Simulation summary

α-cristobalite SiO2(101) with 4.9 single silanols per nm², band of the C-C stretch of CH3 bonded to C (mixed with the C-C stretch of CH2 bonded to C and Si; one mode per cell) at the reacting site after the step O-H* + Si(nPr)Cl3 → O-Si(nPr)Cl2* + HCl, 1.6 nm² cell / r2SCAN+rVV10 (remark: not checked against measurements; the product may have lower forms) / infrared intensity (per cell, field normal to the surface): 0.1 km/mol
a-InGaZnO (In:Ga:Zn = 4:1:1), In atom (bonded to 6 O; 3.52 Å from the defect) at interstitial H (charge +1; as a hydroxyl; nearest metals Zn at 2.4 Å, Zn at 2.5 Å, In at 2.6 Å, Ga at 2.6 Å and Ga at 2.8 Å) / r2SCAN meta-GGA (remark: such values missed their lab check, which had only other elements; a learned potential made the glass) / quadrupole coupling C_Q of ¹¹⁵In: -101 MHz / field-gradient asymmetry η: 0.27
gaseous TiF2, name: titanium difluoride / binary-encounter-Bethe (BEB) theory on G0W0 levels//ωB97X-D3(BJ) (remark: not checked against measurements) / electron-impact ionization rate coefficient (Maxwellian electrons, kT = 2 eV): 2.2e-16 m³/s / electron-impact ionization rate coefficient (Maxwellian electrons, kT = 3 eV): 1.4e-15 m³/s / electron-impact ionization rate coefficient (Maxwellian electrons, kT = 5 eV): 7.7e-15 m³/s / electron-impact ionization rate coefficient (Maxwellian electrons, kT = 10 eV): 3.9e-14 m³/s
reaction Ru(acac)2(CO)2* → Ru(acac)2(CO)* + CO* on Al-terminated RuAl(100) precovered with 2.5 CH3 per nm², 1.61 nm² cell, acac: acetylacetonate / optB88-vdW//rev-vdW-DF2 (remark: the same calculation in rev-vdW-DF2 missed its lab check on clean surfaces' barriers) / activation barrier from the adsorbed reactant: 0.85 eV
gas-phase reaction CoCp(CO) + Si(OH)3(Si(OH)3) → Co(Si(OH)3)2Cp(CO), second reactant: a molecular model of an oxygen vacancy, which is an Si-Si bond; surface modeled: silica / PW6B95-D3(BJ)//ωB97X-D3(BJ) (remark: not checked against measurements) / reaction enthalpy at 298 K: -148.0 kJ/mol
non-crystalline In-Ga oxide of metal composition In:Ga = 1:1, In atom (bonded to 5 O; 3.84 Å from the defect) (the higher in coupling of 2 such) at an O vacancy holding one H (charge +1; as H on metal; the missing O was bonded to 1 In and 2 Ga; nearest metals Ga at 1.6 Å, In at 2.1 Å, Ga at 2.1 Å, In at 3.5 Å and Ga at 3.7 Å) / r2SCAN meta-GGA (remark: such values missed their lab check, which had only other elements; a learned potential made the glass) / quadrupole coupling C_Q of ¹¹⁵In: 203 MHz / field-gradient asymmetry η: 0.23
CdMg3Te4 in P-43m, No. 215, Ni-on-Mg substitution, ordered alloy / r2SCAN+rVV10 / unpaired electrons (charge +1): 3 / unpaired electrons (charge 0): 2 / unpaired electrons (charge -1): 1 / local moment on the Ni atom (charge +1, in its PAW sphere): 1.38 μB / local moment on the Ni atom (charge 0, in its PAW sphere): 1.37 μB / local moment on the Ni atom (charge -1, in its PAW sphere): 0.88 μB
CH3CCH2 adsorbed on Al/Cu-terminated θ-CuAl2(101) / rev-vdW-DF2 / shortest bond from adsorbate C to surface Cu: 2.23 Å / shortest bond from adsorbate C to surface Al: 1.99 Å / longest C-H bond length within the adsorbate: 1.10 Å / longest C-C bond length within the adsorbate: 1.51 Å
aqueous cleavage of the Si-H bond of SiH(CH3)2-H (a cluster model of hydrogen-rich SiC or SiCO) by F⁻, associative pathway, 3 additional explicit waters, etchant concentration 1 mol/L / ωB97M-V/SMD//B3LYP-D4 (remark: this method missed its lab check; a structure keeps a stray imaginary mode) / electronic energy of the first intermediate relative to the separated reactants (adduct): 23.9 kJ/mol
Si on C's site near the interface of nitrided SiO2 on the polar faces of 4H-SiC, 5.8 Å into the 4H-SiC from interface 2, the C face, (000-1), of 4H-SiC against nitrided SiO2, at a site bonded to 4 Si / HSE06 hybrid DFT (remark: one site in one model; one charge is only metastable; this method missed its lab check) / transition level above valence band of 4H-SiC (+2/+1): -0.24 eV / transition level below conduction band of 4H-SiC (+2/+1): 3.37 eV / transition level above valence band of amorphous SiO2 (+2/+1): 2.10 eV / transition level below conduction band of amorphous SiO2 (+2/+1): 5.37 eV
amorphous Ga-Zn oxide (Ga:Zn = 1:2), Ga atom (neighbours O at 1.83, 1.84 and 1.90 Å; H at 1.65 Å; nearest metal Ga at 3.04 Å; 1.65 Å from the defect) at an O vacancy holding one H (charge 0; as H on metal; the missing O was bonded to 1 Ga and 3 Zn; nearest metals Zn at 1.7 Å, Zn at 2.0 Å, Zn at 2.1 Å, Ga at 2.2 Å and Zn at 3.3 Å) / r2SCAN meta-GGA (remark: a learned potential made the glass; this form is never the stable one in HSE06) / net s spin on the atom (in its PAW sphere): 0.030 electrons / net p spin on the atom (in its PAW sphere): 0.043 electrons / net d spin on the atom (in its PAW sphere): 0.007 electrons
alpha-Al2O3, Cu-on-Al substitution, total magnetic moment 1 μB for q = -1 and 0 μB for q = -2 / DD-r2SCAN / mass-weighted displacement ΔQ between the charge states (-1/-2): 3.65 amu^½ Å / largest displacement of an atom between the charge states (-1/-2): 0.41 Å
the reaction Al(C2H5)(acac)* → Al(acac)* + C2H5* on Al/Cu-terminated η2-CuAl(001) (axes b < c < a), acac: acetylacetonate / r2SCAN+rVV10//rev-vdW-DF2 (remark: the same calculation in rev-vdW-DF2 missed its lab check; the barrier may be too low, as DFT didn't follow the whole path; a much lower path may exist) / activation barrier from the adsorbed reactant: 1.78 eV
tetragonal TiSrO3 in I4/mcm, No. 140, Ru-on-Ti substitution, charge +1, spin 3/2, about C1 symmetry, nucleus: Ru with 6 O at 1.90 to 1.96 Å, part of the defect and with the most spin / PBEsol on HSE06 geometries (remark: some of the distortion may be the host's own) / net spin on the atom (in its Voronoi cell): 1.727 electrons
otherwise H-passivated (110) surface of Si, band of the Si-Cl stretch of Cl bonded to Si (mixed with the motion of the slab's own bonds; one mode per cell) at the reacting site after the step GaCl3(g) → GaCl2* + Cl* (at two bonded surface atoms (bare Si and bare Si)), lateral cell size 1.3 nm² / rev-vdW-DF2 (remark: the product may have lower forms) / mean length of the stretching bonds: 2.109 Å
amorphous InGaZnO4 with a surface OH density of 6.9 nm⁻², C atom (in C3H10NOSn; bonded to 3 H and N; one of 2 alike) of the adsorbed product of the step O-SnMe(NMe2)2* + H2O → O-SnMe(NMe2)(OH)* + HNMe2 (earlier: SnMe(NMe2)3 binds at O-H and loses NMe2 as HNMe2), 0.86 nm⁻² coverage / r2SCAN+rVV10 (remark: one small patch, and a learned potential made the glass; the surface is metastable, as it has a lower form; the product may have lower forms) / shortest bond length C-H: 1.09 Å / longest bond length C-H: 1.10 Å / bond length C-N: 1.48 Å / height above the adsorbate-free surface's top heavy atom: 1.1 Å